First-principles data

[MACE-MPA-0 (machine-learned potential)] trigonal InGa2Al3Sb6 in P3m1, trigonal, pressure: 4 GPa (remark: without LO-TO splitting): highest zone-center phonon = 318 cm⁻¹
[r²SCAN] trigonal In2Al4P3Bi3 in P3m1, trigonal: volume = 27.7 Å³ per atom
[MS2] A15 Ti3Pd: density of states within about 0.2 eV of the Fermi level = 1.322 states/eV per atom
[r²SCAN] rhombohedral Al5PSb4 in R3m, rhombohedral, pressure: 1.5 GPa (remark: without LO-TO splitting): highest zone-center phonon = 433 cm⁻¹
[r²SCAN] orthorhombic TaVGa2 in Amm2, orthorhombic: longest distance from V to its first shell of neighbours = 3.321 Å
[r²SCAN+rVV10] rhombohedral BaBi2Se4 in R-3m, rhombohedral: electron effective mass = 0.22 electron masses
[LDA] Pb2SnBr6 in R-3m: formation energy = -1.09 eV per atom
[vdW-DF-cx] KRbF4 in Cmmm: highest zone-centre vibration of the computed cell = 416.4 cm⁻¹
[PBEsol] tetragonal Cu2ZnHfS4 in I-42m, tetragonal: elastic constant C33 = 101.0 GPa, elastic constant C44 = 19.39 GPa, Poisson's ratio (Hill average) = 0.405, longitudinal speed of sound in a polycrystal = 4.476 km/s, transverse speed of sound in a polycrystal = 1.788 km/s, elastic Debye temperature = 225.1 K
[rVV10] monoclinic TaNbCSe2 in C2/m, monoclinic: volume = 17.9 Å³ per atom
[r²SCAN] SrAg4In in F-43m: formation energy = -0.22 eV per atom
[rVV10] TlSnBr3 in R-3: elastic constant C13 = 14.67 GPa, elastic constant C33 = 12.35 GPa, elastic constant C44 = 3.35 GPa, Poisson's ratio (Hill average) = 0.459, longitudinal speed of sound in a polycrystal = 1.786 km/s, transverse speed of sound in a polycrystal = 0.495 km/s